r2SCAN gives Pd15P2 [R-3] a resistivity temperature coefficient α at room temperature of 0.35 % per K, an electrical resistivity at 77 K of 3.7 micro-ohm cm, an electrical resistivity ρ at room temperature of a 8 nm wire oriented along the most favourable of the three axes of 47 micro-ohm cm, a current-weighted average electron MFP ⟨ℓ⟩ at room temperature of 13 nm, a transport relaxation time τ_tr (Drude model, 300 K) of 28 fs and a carrier thermal conductivity at room temperature according to the Wiedemann–Franz law of 38 W/(m K).
PBEsol + spin-orbit coupling predicts that Zr6CuBi2 [P-62m] has a resistivity temperature coefficient α at room temperature of 0.36 % per K, an electrical resistivity at 77 K of 12 micro-ohm cm, an electrical resistivity ρ at room temperature of a 8 nm wire oriented along the most favourable of the three axes of 39 micro-ohm cm, a current-weighted average electron MFP ⟨ℓ⟩ at room temperature of 3.1 nm, a transport relaxation time τ_tr (Drude model, 300 K) of 9.8 fs and a carrier thermal conductivity at room temperature according to the Wiedemann–Franz law of 11 W/(m K).
PBEsol + spin-orbit coupling predicts that ZrPtGa [P-62c] has a resistivity temperature coefficient α at room temperature of 0.35 % per K, an electrical resistivity at 77 K of 32 micro-ohm cm, an electrical resistivity ρ at room temperature of a 8 nm wire oriented along the most favourable of the three axes of 90 micro-ohm cm, a current-weighted average electron MFP ⟨ℓ⟩ at room temperature of 3.0 nm, a transport relaxation time τ_tr (Drude model, 300 K) of 12 fs and a carrier thermal conductivity at room temperature according to the Wiedemann–Franz law of 4.3 W/(m K).
r2SCAN gives Nb5S4 [I4/m] a resistivity temperature coefficient α at room temperature of 0.37 % per K, an electrical resistivity at 77 K of 15 micro-ohm cm, an electrical resistivity ρ at room temperature of a 8 nm wire oriented along the most favourable of the three axes of 90 micro-ohm cm, a current-weighted average electron MFP ⟨ℓ⟩ at room temperature of 2.6 nm, a transport relaxation time τ_tr (Drude model, 300 K) of 5.1 fs and a carrier thermal conductivity at room temperature according to the Wiedemann–Franz law of 7.2 W/(m K).
r2SCAN gives NbNiP2 [Pnma] a resistivity temperature coefficient α at room temperature of 0.40 % per K, an electrical resistivity at 77 K of 3.9 micro-ohm cm, an electrical resistivity ρ at room temperature of a 8 nm wire oriented along the most favourable of the three axes of 54 micro-ohm cm, a current-weighted average electron MFP ⟨ℓ⟩ at room temperature of 7.5 nm, a transport relaxation time τ_tr (Drude model, 300 K) of 17 fs and a carrier thermal conductivity at room temperature according to the Wiedemann–Franz law of 19 W/(m K).
r2SCAN predicts that LaNi2P2 [I4/mmm] has a resistivity temperature coefficient α at room temperature of 0.36 % per K, an electrical resistivity at 77 K of 6.9 micro-ohm cm, an electrical resistivity ρ at room temperature of a 8 nm wire oriented along the most favourable of the three axes of 42 micro-ohm cm, a current-weighted average electron MFP ⟨ℓ⟩ at room temperature of 3.2 nm, a transport relaxation time τ_tr (Drude model, 300 K) of 5.9 fs and a carrier thermal conductivity at room temperature according to the Wiedemann–Franz law of 18 W/(m K).
PBEsol + spin-orbit coupling predicts that YMg2ZrAu4 [P4/mmm] has a resistivity temperature coefficient α at room temperature of 0.34 % per K, an electrical resistivity at 77 K of 8.6 micro-ohm cm, an electrical resistivity ρ at room temperature of a 8 nm wire oriented along the most favourable of the three axes of 43 micro-ohm cm, a current-weighted average electron MFP ⟨ℓ⟩ at room temperature of 3.5 nm, a transport relaxation time τ_tr (Drude model, 300 K) of 5.4 fs and a carrier thermal conductivity at room temperature according to the Wiedemann–Franz law of 19 W/(m K).
r2SCAN gives Y2MgCu2 [P4/mbm] a resistivity temperature coefficient α at room temperature of 0.35 % per K, an electrical resistivity at 77 K of 8.7 micro-ohm cm, an electrical resistivity ρ at room temperature of a 8 nm wire oriented along the most favourable of the three axes of 55 micro-ohm cm, a current-weighted average electron MFP ⟨ℓ⟩ at room temperature of 3.1 nm, a transport relaxation time τ_tr (Drude model, 300 K) of 6.4 fs and a carrier thermal conductivity at room temperature according to the Wiedemann–Franz law of 16 W/(m K).
r2SCAN gives ZrCuSi2 [P4/nmm] a resistivity temperature coefficient α at room temperature of 0.40 % per K, an electrical resistivity at 77 K of 2.1 micro-ohm cm, an electrical resistivity ρ at room temperature of a 8 nm wire oriented along the most favourable of the three axes of 36 micro-ohm cm, a current-weighted average electron MFP ⟨ℓ⟩ at room temperature of 7.7 nm, a transport relaxation time τ_tr (Drude model, 300 K) of 12 fs and a carrier thermal conductivity at room temperature according to the Wiedemann–Franz law of 32 W/(m K).
r2SCAN predicts that B20 PtAl [P213] has a resistivity temperature coefficient α at room temperature of 0.36 % per K, an electrical resistivity at 77 K of 4.0 micro-ohm cm, an electrical resistivity ρ at room temperature of a 8 nm wire oriented along the most favourable of the three axes of 73 micro-ohm cm, a current-weighted average electron MFP ⟨ℓ⟩ at room temperature of 19 nm, a transport relaxation time τ_tr (Drude model, 300 K) of 26 fs and a carrier thermal conductivity at room temperature according to the Wiedemann–Franz law of 32 W/(m K).
r2SCAN gives YRhAl [Pnma] a resistivity temperature coefficient α at room temperature of 0.36 % per K, an electrical resistivity at 77 K of 8.0 micro-ohm cm, an electrical resistivity ρ at room temperature of a 8 nm wire oriented along the most favourable of the three axes of 38 micro-ohm cm, a current-weighted average electron MFP ⟨ℓ⟩ at room temperature of 4.3 nm, a transport relaxation time τ_tr (Drude model, 300 K) of 8.0 fs and a carrier thermal conductivity at room temperature according to the Wiedemann–Franz law of 16 W/(m K).
r2SCAN predicts that chromium tetraboride (CrB4) [Pnnm] has a resistivity temperature coefficient α at room temperature of 0.58 % per K, an electrical resistivity at 77 K of 0.43 micro-ohm cm, an electrical resistivity ρ at room temperature of a 8 nm wire oriented along the most favourable of the three axes of 40 micro-ohm cm, a current-weighted average electron MFP ⟨ℓ⟩ at room temperature of 33 nm, a transport relaxation time τ_tr (Drude model, 300 K) of 66 fs and a carrier thermal conductivity at room temperature according to the Wiedemann–Franz law of 47 W/(m K).
PBEsol + spin-orbit coupling gives Mg2PtAg [Fm-3m] a resistivity temperature coefficient α at room temperature of 0.35 % per K, an electrical resistivity at 77 K of 1.1 micro-ohm cm, an electrical resistivity ρ at room temperature of a 8 nm wire oriented along the most favourable of the three axes of 18 micro-ohm cm, a current-weighted average electron MFP ⟨ℓ⟩ at room temperature of 20 nm, a transport relaxation time τ_tr (Drude model, 300 K) of 17 fs and a carrier thermal conductivity at room temperature according to the Wiedemann–Franz law of 130 W/(m K).
r2SCAN predicts that Sc2RuIn [P4/mmm] has a resistivity temperature coefficient α at room temperature of 0.36 % per K, an electrical resistivity at 77 K of 2.2 micro-ohm cm, an electrical resistivity ρ at room temperature of a 8 nm wire oriented along the most favourable of the three axes of 16 micro-ohm cm, a current-weighted average electron MFP ⟨ℓ⟩ at room temperature of 14 nm, a transport relaxation time τ_tr (Drude model, 300 K) of 19 fs and a carrier thermal conductivity at room temperature according to the Wiedemann–Franz law of 54 W/(m K).
r2SCAN predicts that TbCo2Si2 [I4/mmm] has a resistivity temperature coefficient α at room temperature of 0.40 % per K, an electrical resistivity at 77 K of 1.5 micro-ohm cm, an electrical resistivity ρ at room temperature of a 8 nm wire oriented along the most favourable of the three axes of 18 micro-ohm cm, a current-weighted average electron MFP ⟨ℓ⟩ at room temperature of 12 nm, a transport relaxation time τ_tr (Drude model, 300 K) of 22 fs and a carrier thermal conductivity at room temperature according to the Wiedemann–Franz law of 56 W/(m K).
r2SCAN gives rocksalt yttrium monosulfide a resistivity temperature coefficient α at room temperature of 0.36 % per K, an electrical resistivity at 77 K of 4.3 micro-ohm cm, an electrical resistivity ρ at room temperature of a 8 nm wire oriented along the most favourable of the three axes of 33 micro-ohm cm, a current-weighted average electron MFP ⟨ℓ⟩ at room temperature of 4.3 nm, a transport relaxation time τ_tr (Drude model, 300 K) of 4.3 fs and a carrier thermal conductivity at room temperature according to the Wiedemann–Franz law of 30 W/(m K).
r2SCAN gives Ta5As4 [I4/m] a resistivity temperature coefficient α at room temperature of 0.36 % per K, an electrical resistivity at 77 K of 7.3 micro-ohm cm, an electrical resistivity ρ at room temperature of a 8 nm wire oriented along the most favourable of the three axes of 48 micro-ohm cm, a current-weighted average electron MFP ⟨ℓ⟩ at room temperature of 6.8 nm, a transport relaxation time τ_tr (Drude model, 300 K) of 15 fs and a carrier thermal conductivity at room temperature according to the Wiedemann–Franz law of 15 W/(m K).
r2SCAN gives MgRh4Zn2Ge [P4/mmm] a resistivity temperature coefficient α at room temperature of 0.36 % per K, an electrical resistivity at 77 K of 0.67 micro-ohm cm, an electrical resistivity ρ at room temperature of a 8 nm wire oriented along the most favourable of the three axes of 18 micro-ohm cm, a current-weighted average electron MFP ⟨ℓ⟩ at room temperature of 29 nm, a transport relaxation time τ_tr (Drude model, 300 K) of 35 fs and a carrier thermal conductivity at room temperature according to the Wiedemann–Franz law of 170 W/(m K).
r2SCAN predicts that YRh4B4 [P42/nmc] has a resistivity temperature coefficient α at room temperature of 0.38 % per K, an electrical resistivity at 77 K of 11 micro-ohm cm, an electrical resistivity ρ at room temperature of a 8 nm wire oriented along the most favourable of the three axes of 79 micro-ohm cm, a current-weighted average electron MFP ⟨ℓ⟩ at room temperature of 2.0 nm, a transport relaxation time τ_tr (Drude model, 300 K) of 4.5 fs and a carrier thermal conductivity at room temperature according to the Wiedemann–Franz law of 9.9 W/(m K).
PBEsol + spin-orbit coupling predicts that Heusler Ni2HfSn has a resistivity temperature coefficient α at room temperature of 0.34 % per K, an electrical resistivity at 77 K of 8.2 micro-ohm cm, an electrical resistivity ρ at room temperature of a 8 nm wire oriented along the most favourable of the three axes of 53 micro-ohm cm, a current-weighted average electron MFP ⟨ℓ⟩ at room temperature of 3.8 nm, a transport relaxation time τ_tr (Drude model, 300 K) of 7.4 fs and a carrier thermal conductivity at room temperature according to the Wiedemann–Franz law of 19 W/(m K).
r2SCAN predicts that CaCu5 [P6/mmm] has a resistivity temperature coefficient α at room temperature of 0.36 % per K, an electrical resistivity at 77 K of 0.98 micro-ohm cm, an electrical resistivity ρ at room temperature of a 8 nm wire oriented along the most favourable of the three axes of 10 micro-ohm cm, a current-weighted average electron MFP ⟨ℓ⟩ at room temperature of 17 nm, a transport relaxation time τ_tr (Drude model, 300 K) of 19 fs and a carrier thermal conductivity at room temperature according to the Wiedemann–Franz law of 120 W/(m K).
r2SCAN gives Ni2Zn3Ge [Fd-3m] a resistivity temperature coefficient α at room temperature of 0.36 % per K, an electrical resistivity at 77 K of 2.9 micro-ohm cm, an electrical resistivity ρ at room temperature of a 8 nm wire oriented along the most favourable of the three axes of 31 micro-ohm cm, a current-weighted average electron MFP ⟨ℓ⟩ at room temperature of 8.0 nm, a transport relaxation time τ_tr (Drude model, 300 K) of 12 fs and a carrier thermal conductivity at room temperature according to the Wiedemann–Franz law of 43 W/(m K).
r2SCAN predicts that Hf3Cu4Ge2 [P-62m] has a resistivity temperature coefficient α at room temperature of 0.36 % per K, an electrical resistivity at 77 K of 10 micro-ohm cm, an electrical resistivity ρ at room temperature of a 8 nm wire oriented along the most favourable of the three axes of 83 micro-ohm cm, a current-weighted average electron MFP ⟨ℓ⟩ at room temperature of 5.4 nm, a transport relaxation time τ_tr (Drude model, 300 K) of 13 fs and a carrier thermal conductivity at room temperature according to the Wiedemann–Franz law of 12 W/(m K).
r2SCAN gives Ti2GeC MAX phase a resistivity temperature coefficient α at room temperature of 0.40 % per K, an electrical resistivity at 77 K of 2.4 micro-ohm cm, an electrical resistivity ρ at room temperature of a 8 nm wire oriented along the most favourable of the three axes of 28 micro-ohm cm, a current-weighted average electron MFP ⟨ℓ⟩ at room temperature of 7.4 nm, a transport relaxation time τ_tr (Drude model, 300 K) of 12 fs and a carrier thermal conductivity at room temperature according to the Wiedemann–Franz law of 39 W/(m K).
r2SCAN predicts that La4Ni2Rh [Fdd2] has a resistivity temperature coefficient α at room temperature of 0.34 % per K, an electrical resistivity at 77 K of 76 micro-ohm cm, an electrical resistivity ρ at room temperature of a 8 nm wire oriented along the most favourable of the three axes of 310 micro-ohm cm, a current-weighted average electron MFP ⟨ℓ⟩ at room temperature of 1.1 nm, a transport relaxation time τ_tr (Drude model, 300 K) of 3.1 fs and a carrier thermal conductivity at room temperature according to the Wiedemann–Franz law of 2.2 W/(m K).
r2SCAN predicts that Ta3CoAl2C [Fd-3m] has a resistivity temperature coefficient α at room temperature of 0.39 % per K, an electrical resistivity at 77 K of 8.7 micro-ohm cm, an electrical resistivity ρ at room temperature of a 8 nm wire oriented along the most favourable of the three axes of 81 micro-ohm cm, a current-weighted average electron MFP ⟨ℓ⟩ at room temperature of 5.2 nm, a transport relaxation time τ_tr (Drude model, 300 K) of 15 fs and a carrier thermal conductivity at room temperature according to the Wiedemann–Franz law of 12 W/(m K).
PBEsol + spin-orbit coupling gives CaPtIn2 [Cmcm] a resistivity temperature coefficient α at room temperature of 0.35 % per K, an electrical resistivity at 77 K of 3.2 micro-ohm cm, an electrical resistivity ρ at room temperature of a 8 nm wire oriented along the most favourable of the three axes of 29 micro-ohm cm, a current-weighted average electron MFP ⟨ℓ⟩ at room temperature of 11 nm, a transport relaxation time τ_tr (Drude model, 300 K) of 15 fs and a carrier thermal conductivity at room temperature according to the Wiedemann–Franz law of 45 W/(m K).
r2SCAN gives C15 CaAl2 [Fd-3m] a resistivity temperature coefficient α at room temperature of 0.39 % per K, an electrical resistivity at 77 K of 0.99 micro-ohm cm, an electrical resistivity ρ at room temperature of a 8 nm wire oriented along the most favourable of the three axes of 28 micro-ohm cm, a current-weighted average electron MFP ⟨ℓ⟩ at room temperature of 12 nm, a transport relaxation time τ_tr (Drude model, 300 K) of 13 fs and a carrier thermal conductivity at room temperature according to the Wiedemann–Franz law of 73 W/(m K).
PBEsol + spin-orbit coupling gives Hf6RhSb2 [P-62m] a resistivity temperature coefficient α at room temperature of 0.35 % per K, an electrical resistivity at 77 K of 8.8 micro-ohm cm, an electrical resistivity ρ at room temperature of a 8 nm wire oriented along the most favourable of the three axes of 23 micro-ohm cm, a current-weighted average electron MFP ⟨ℓ⟩ at room temperature of 4.0 nm, a transport relaxation time τ_tr (Drude model, 300 K) of 9.5 fs and a carrier thermal conductivity at room temperature according to the Wiedemann–Franz law of 16 W/(m K).
r2SCAN gives VIr3 [Pm-3m] a resistivity temperature coefficient α at room temperature of 0.37 % per K, an electrical resistivity at 77 K of 1.6 micro-ohm cm, an electrical resistivity ρ at room temperature of a 8 nm wire oriented along the most favourable of the three axes of 25 micro-ohm cm, a current-weighted average electron MFP ⟨ℓ⟩ at room temperature of 11 nm, a transport relaxation time τ_tr (Drude model, 300 K) of 14 fs and a carrier thermal conductivity at room temperature according to the Wiedemann–Franz law of 67 W/(m K).
r2SCAN predicts that α′-Ag3In [Pm-3m] has a resistivity temperature coefficient α at room temperature of 0.34 % per K, an electrical resistivity at 77 K of 1.2 micro-ohm cm, an electrical resistivity ρ at room temperature of a 8 nm wire oriented along the most favourable of the three axes of 16 micro-ohm cm, a current-weighted average electron MFP ⟨ℓ⟩ at room temperature of 17 nm, a transport relaxation time τ_tr (Drude model, 300 K) of 12 fs and a carrier thermal conductivity at room temperature according to the Wiedemann–Franz law of 130 W/(m K).
r2SCAN gives Y4Rh7Sn6 [Im-3m] a resistivity temperature coefficient α at room temperature of 0.35 % per K, an electrical resistivity at 77 K of 7.0 micro-ohm cm, an electrical resistivity ρ at room temperature of a 8 nm wire oriented along the most favourable of the three axes of 61 micro-ohm cm, a current-weighted average electron MFP ⟨ℓ⟩ at room temperature of 6.7 nm, a transport relaxation time τ_tr (Drude model, 300 K) of 15 fs and a carrier thermal conductivity at room temperature according to the Wiedemann–Franz law of 19 W/(m K).